{"formula": "BiSbTe3", "sg": "R3m", "xc": "rev-vdW-DF2", "mass per unit volume [g cm⁻³]": 7.01, "energy relative to competing phases [meV/atom]": 1}
{"formula": "defect chalcopyrite CdGa2S4", "sg": "I-4", "xc": "r²SCAN", "total magnetic moment per atom [Bohr magnetons per atom]": 0.00}